compound & system & method & remark & ionization potential [eV] \\
\hline
InGaTe2 & sheet, two layers, turned 180°, Te over Te & HSE06@PBE & doubtful & 5.46 \\
WSeTe & sheet, two layers, parallel, Te over a hollow & HSE06 hybrid DFT & doubtful & 5.67 \\
Bi$_2$Te$_3$ & two-dimensional structure, parallel-stacked bilayer with Te directly above non-interfacial Te & DFT-LDA & - & 5.20 \\
BiSbSe$_3$ & two-dimensional structure, parallel-stacked bilayer with Se directly above non-interfacial Se & PBE+D3(BJ) & doubtful & 5.33 \\